ScAu₂Zn [Fm3̄m], (110) surface, 9.2 Å thick; optPBE-vdW (remark: doubtful: it includes the strain energy of another functional's geometry); surface energy: 1.10 J/m²